{"compound": "LiNbO3-type zinc metatitanate", "space_group": "R3c, No. 161", "system": "Be_Zn center, site fraction 1/8", "method": "HSE", "energy of substitution [eV]": -1.47}